First-principles data

| formula | system | theory | remark | result |
|---|---|---|---|---|
| OH/H-terminated Si0.5Ge0.5(100) (OH on Si and H on Ge in each dimer, alternating sides of the row) | etch step (*Ge)2(*GeH)Si(OH) + HF(g) + HF(g) → (*Ge)2SiF(OH) + *GeH2 + HF(g) (HF breaking the Si-Ge dimer bond, with a second HF as the proton's relay), 1.22 nm² slab cell, reaction at the Si with starting bonds of 1.66 Å to O and 2.39, 2.39 and 2.46 Å to Ge, of which the 2.46 Å one is cleaved | transition-state theory on HSE06-D3(BJ)//r2SCAN+rVV10 | r2SCAN+rVV10 missed its lab check on barriers; a higher saddle may lie on the way; one random arrangement of the alloy | log10 of the rate constant in s⁻¹ for passage from the adsorbed state through the TS at 25 °C -14.0; log10 of the rate constant in s⁻¹ for passage from the adsorbed state through the TS at 250 °C -2.6; log10 of the rate constant in s⁻¹ for passage from the adsorbed state through the TS at 600 °C 3.6 |
| GaAs(110) (initially clean) + 2.2 HCl(ads) per nm² | 1.35 nm² surface cell | HSE06//r2SCAN+rVV10 | r2SCAN+rVV10 missed its lab check on level shifts | valence band edge of the top half of the slab, referenced to the vacuum level -6.02 eV; local LUMO energy in the slab's upper half (vacuum level as zero) -4.20 eV |
| reaction SiH2Cl2* → SiH2Cl* + Cl* on Si-terminated MnP-type RhSi(011) (axes b < a < c) precovered with 4.4 CH2CHCH2 per nm² | surface cell area 1.58 nm² | RPBE//rev-vdW-DF2 | the barrier may be too high, as the path starts above the reactants' lowest state; the layer rearranges into a higher form than its reference, and a lower one may exist | TS energy vs. gas-phase reactant 3.92 eV |
| amorphous In-Ga-Zn oxide (In:Ga:Zn = 2:1:3) | O atom (bonded to 1 In, 1 Ga and 2 Zn; 3.85 Å from the defect) at an O vacancy holding two H (charge +2; as one H on metal and a hydroxyl; the missing O was bonded to 4 In; nearest metals In at 2.2 Å, In at 2.2 Å, In at 2.5 Å, Zn at 3.0 Å and In at 3.1 Å) | r²SCAN | such values missed their lab check; a learned potential made the glass; includes a lasting rearrangement of the glass | ¹⁷O C_Q -2.97 MHz; asymmetry parameter of the nuclear quadrupole interaction 0.89 |